Computed values

tetragonal TaO<sub>2</sub>F [P4/mmm], +1.5% uniaxial strain along [110], other dimensions held / RPBE / theoretical energy gap 1.6 eV [experimental value: unstrained TaO2F (Pm-3m): optical gap = 4.1 eV (powder, diffuse reflectance)]
hexagonal AlY<sub>2</sub>ScO<sub>6</sub> [P-6m2], on the lattice of ScIn2AlO6 / HSEsol / theoretical energy gap 4.6 eV
S [Pbam], +2% uniaxial strain along [001] / LDA / theoretical energy gap 0.0 eV [experimental value: unstrained S (native sulfur, Fddd): band gap = 2.6 eV (approximate)]
orthorhombic Co<sub>2</sub>MoTi<sub>3</sub> [Fmm2], +2% uniaxial strain along [100] / PBE / theoretical energy gap 0.0 eV
In2AlP2As [Imm2] / HSE06@PBE / theoretical energy gap 1.8 eV
rhombohedral ordered ZnGa<sub>1.5</sub>Al<sub>0.5</sub>O<sub>4</sub> [R-3m], +1.5% biaxial strain in the (0001) plane, other dimensions held / PBE0@PBE / theoretical energy gap 5.2 eV
trigonal WHfN [P31m] / PBE / theoretical energy gap 0.0 eV
monoclinic AlGa<sub>2</sub>BAs<sub>4</sub> [Pm], -0.75% uniaxial strain along [100] / PBEsol0 / theoretical energy gap 1.8 eV
Ca3AsF3 [Pm-3m] / PBE0@PBE / theoretical energy gap 4.0 eV
monoclinic GaInO<sub>3</sub> [Cm], -2.4% biaxial strain in the (010) plane, other dimensions held / HSE06+D4 / theoretical energy gap 3.3 eV [experimental value: unstrained GaInO3 (β-Ga2O3 type, C2/m): band gap = 3.3 eV (approximate)]
rhombohedral InBNSb [R3m] / PBE+D4 / theoretical energy gap 0.0 eV
hexagonal NbSTe [P-6m2], on the lattice of TiSTe / rVV10 / theoretical energy gap 0.0 eV
Y2HfSiO7 [Cm], +1% uniaxial strain along [001], other dimensions held / PBE0@PBE / theoretical energy gap 7.2 eV
trigonal ordered Zr<sub>0.5</sub>Hf<sub>0.5</sub>Mo<sub>2</sub>N<sub>3</sub> [P-3m1], -3% uniaxial strain along [0001] / LAK / theoretical energy gap 0.0 eV
hexagonal AuSrAs [P6<sub>3</sub>/mmc], +1.5% biaxial strain in the (10-10) plane / HSE06+D4 (remark: doubtful: the step to a band edge, which was taken from another method's bands, may not hold here) / theoretical energy gap 0.0 eV
NbWS2Te2, sheet, +0.5% biaxial strain in its plane / PBEsol / theoretical energy gap 0.0 eV
monoclinic ordered GeS<sub>0.25</sub>Se<sub>0.5</sub>Te<sub>0.25</sub> [Pm], +4.5% uniaxial strain along [001] / GW (G0W0@PBE) / theoretical energy gap 0.7 eV
monoclinic ordered Sc<sub>0.5</sub>Al<sub>0.5</sub>N [Cm] / PBE / theoretical energy gap 1.3 eV
rhombohedral NbVC<sub>2</sub> [R-3m] / r2SCAN+rVV10 / theoretical energy gap 0.0 eV
trigonal ordered Si<sub>0.5</sub>Ge<sub>0.5</sub> [P-3m1] / LDA (remark: doubtful: the gap is so narrow that the bands may be crossed or inverted) / theoretical energy gap 0.0 eV [experimental value: Si0.5Ge0.5 (alloy, amorphous): optical gap = 1.43 eV (film, hydrogenated a-Si,Ge:H, about 50 at.% Ge, magnetron sputtered, Tauc plot)]
orthorhombic NiTi<sub>5</sub>BSi<sub>2</sub> [Amm2], -1% biaxial strain in the (001) plane / PBEsol / theoretical energy gap 0.0 eV
rhombohedral ZrZnH<sub>6</sub> [R-3m], at 20 GPa / PBE / theoretical energy gap 0.0 eV
tetragonal AlV<sub>2</sub>O<sub>4</sub> [I4<sub>1</sub>/amd] / PBE / theoretical energy gap 0.0 eV
tetragonal Ni<sub>2</sub>Co<sub>3</sub>Si<sub>10</sub> [I4/mmm], -1.6% biaxial strain in the (110) plane / PBE / theoretical energy gap 0.0 eV